DFT results

r2SCAN molecular dynamics gives one impact of a neutral 50 eV Ar atom on clean Si(100)-p(2×2) asymmetric-dimer surface after addition of 10.2 Cl/nm² (θ_i = 0°, aim point 0.1 Å off the centre of the largest gap between the top atoms, impact parameters 0.29 Å to Cl (1.1 Å below the top) and 0.60 Å to Si (3.0 Å below the top), T = 0 K, depth zero at the host's topmost atom and positive inward) (remark: one trajectory, not a mean) a r(projectile–nearest atom) at t = 35.3 fs of 3.03 angstrom, a r(projectile–nearest atom) at t = 52.4 fs of 2.48 angstrom, a r(projectile–nearest atom) at t = 123.2 fs of 2.94 angstrom, a r(projectile–nearest atom) at t = 206.6 fs of 3.62 angstrom, a r(projectile–nearest atom) at t = 290.3 fs of 3.89 angstrom and a r(projectile–nearest atom) at t = 374.3 fs of 3.82 angstrom.